Calculated properties

We ran transition-state theory on r2SCAN+rVV10 on the reaction O-H* + AlMe2(OiPr) → O-AlMe(OiPr)* + CH4 (AlMe2(OiPr) = isopropoxodimethylaluminium) on amorphous SiO<sub>2</sub> surface with an OH density of 4.1 nm⁻² (surface cell area 1.45 nm², p = 10 Pa) (remark: this method missed its lab check on sticking probabilities; one patch of a glass that a learned potential made; the adsorbed and transition states count from slightly different forms of the surface; the slab has a lower form; with estimated vibrations) and found that its log10(net TOF / s⁻¹) at 150 °C, without competing reactions is 4.3, its log10(net TOF / s⁻¹) at 250 °C, without competing reactions is 4.3, its log10(net TOF / s⁻¹) at 350 °C, without competing reactions is 4.3 and its log10(net TOF / s⁻¹) at 450 °C, without competing reactions is 4.1.
We ran HSE06 on r2SCAN geometries on an H atom (neighbours Ga at 1.67 Å (which has 3 O), In at 2.04 Å (5 O), In at 2.40 Å (5 O); nearest O at 2.52 and 2.59 Å) at an O vacancy holding two H (charge +2; as one H on metal and a hydroxyl; the missing O was bonded to 2 In and 1 Ga; nearest metals Ga at 1.9 Å, In at 2.0 Å, In at 2.3 Å, Ga at 3.3 Å and Zn at 3.6 Å) in amorphous InGaZnO4 (cooled at 3 K/ps) (remark: such values missed their lab check, which had only other elements; a learned potential made the glass) and found that its C_Q(²H) is 0.061 MHz and its η (EFG) is 0.46.
We ran PBEsol ΔSCF on r2SCAN+rVV10 geometries on a C atom (bonded to 3 H and C) of intact adsorbed EtSH on Ru(0001), with a quarter layer of O in hcp hollows (2×2) (coverage 0.99 per nm²) (remark: its lab check passed, but had no case like this) and found that its carbon 1s electron binding energy below the Fermi level after calibration against a single experimental peak is 284.67 eV.
When the noncentrosymmetric orthorhombic Pca2₁ polymorph of HfO<sub>2</sub> ((011) film, +3% biaxial strain, lowest-barrier unconstrained switching path found, 32 f.u.) is calculated with HSE06 on r2SCAN+rVV10 geometries (remark: not checked against measurements), the ΔE<sub>sw</sub> (switching barrier) is 29.7 meV per formula unit.